First-principles data

Q: What does r2SCAN + transition-state theory give for oxygen vacancy in amorphous In–Ga–Zn–O (In:Ga:Zn = 1:2:1) (independent structural model 2 with 171 atoms) (remark: a learned potential made the glass; not checked against measurements; corrected for the glass's own relaxation)?
A: The log₁₀ D_q (cm² s⁻¹), q = +2, at 100 °C is -18.8, the log₁₀ D_q (cm² s⁻¹), q = +2, at 200 °C is -15.3, the log₁₀ D_q (cm² s⁻¹), q = +2, at 300 °C is -13.1 and the log₁₀ D_q (cm² s⁻¹), q = +2, at 400 °C is -11.6.

Task: estimate the r2SCAN on r2SCAN+rVV10 geometries result for a surface O atom (bonded to H and Si, and to Hf of the adsorbate; donating an H bond to O; level with the adsorbate-free surface's top heavy atom) beside the adsorbed product of the step O-HfCl3* + H2 → O-HfHCl2* + HCl (earlier: HfCl4 binds at O-H and loses Cl as HCl) on silanol-terminated SiO₂ (α-cristobalite, (101) face) with 4.9 single ≡Si–OH sites per nm² (coverage 0.61 × 10¹⁴ cm⁻²) (remark: the product may have lower forms).
Answer: atoms-in-molecules (AIM) charge on O in the ground state -1.48 e and Bader atomic charge q(O) in the core-hole final state, hole charge counted -0.92 e